Computed values

formula  space group  system  method  remark  quadrupole coupling eQVzz/h of ¹⁴N [MHz]  net spin on the atom (in its Voronoi cell) [electrons]
wurtzite GaN  P6_3mc  Be–Zn defect pair (Be_Ga–Zn_Ga), charge -1, spin 1/2, about C1 symmetry, nucleus: N with 1 Be at 1.83 Å and 3 Ga at 1.94 to 1.95 Å, 2.82 Å from the atom with the most spin  r²SCAN on HSE06 geometries  -  -0.63  0.084
wurtzite AlN  P63mc  Ca on Al's site next to S on N's site, charge +1, spin 1/2, about Cs symmetry, nucleus: N with 4 Al at 1.86 to 1.91 Å, 2.78 Å from the atom with the most spin, mean of 2 alike  r²SCAN on HSE06 geometries  -  0.06  0.064
h-BN  -  C–Si defect pair (C_B–Si_B), at the measured lattice, charge +1, spin 1/2, about C1 symmetry, nucleus: N with 2 B at 1.43 to 1.44 Å and 1 Si at 1.68 Å, 1.68 Å from the atom with the most spin  r²SCAN on HSE06 geometries  -  -1.31  0.068
anatase (TiO2)  -  N–N defect pair (N_O–N_O), charge +1, spin 1/2, about Cs symmetry, nucleus: N with 1 N at 1.31 Å and 3 Ti at 2.05 to 2.23 Å, part of the defect and with the most spin  r²SCAN on HSE06 geometries  this charge is never the stable one  -2.29  0.362
HfZrO4  Pc  Ga on Hf's site next to N on O's site, polar orthorhombic phase, Hf and Zr in alternate (001) planes, charge -1, spin 1/2, on the O site with 2 Hf and 1 Zr at a mean 2.11 Å, about C1 symmetry, nucleus: N with 1 Ga at 1.95 Å, 1 Hf at 2.22 Å and 1 Zr at 2.25 Å, part of the defect and with the most spin  r²SCAN on HSE06 geometries  this charge is never the stable one  5.22  0.862
hexagonal La2O3  P-3m1  N–N defect pair (N_O–N_O), charge +1, spin 1/2, on the O site with 6 La at a mean 2.73 Å and the O site with 4 La at a mean 2.39 Å, about Cs symmetry, nucleus: N with 1 N at 1.36 Å and 6 La at 2.65 to 2.94 Å, part of the defect and with the most spin  r²SCAN on HSE06 geometries  this charge is never the stable one  -3.27  0.458
beta-Si3N4  P6_3/m  B–Ti defect pair (B_Si–Ti_Si), charge 0, spin 1/2, about Cs symmetry, nucleus: N with 1 B at 1.57 Å and 2 Si at 1.73 Å, 2.55 Å from the atom with the most spin, mean of 2 alike  r²SCAN on HSE06 geometries  -  -2.37  0.042
diamond (C)  -  As–N defect pair (As_C–N_C), charge +1, spin 1/2, about Cs symmetry, nucleus: N with 2 C at 1.44 Å and 1 As at 1.71 Å, part of the defect, 2.05 Å from the atom with the most spin  r²SCAN on HSE06 geometries  -  -5.08  0.160